* B1 aluminum nitride, ε_biax = +1.6% in the (111) plane, all other strains zero: DFT-HSE06 calculated band gap 5.72 eV; vs measured: unstrained AlN (wurtzite, P63mc): band gap 6.02 eV (298 K)
* Al₂C₄Hf₃W₃ in P3m1: optB86b-vdW calculated band gap 0.00 eV
* Al₄Ga₄N₅P₃ in Pm, uniaxial [001] strain of -1.5%: DFT-HSE06 (remark: doubtful: the step to a band edge, which was taken from another method's bands, may not hold here) calculated band gap 0.00 eV
* antimony selenide, 2D slab: HSE06@PBE calculated band gap 0.99 eV
* BiGa₂O₆Sc in R3: BLYP calculated band gap 2.26 eV
* Mg₂O₆SnZr in P4/mmm: DFT-PBEsol calculated band gap 0.85 eV
* CO₄Sn in Cc, biaxially strained by -1% in the (001) plane: DFT-PBE calculated band gap 2.40 eV
* Au4In2Pd3Sb3 in P3m1: DFT-r2SCAN calculated band gap 0.00 eV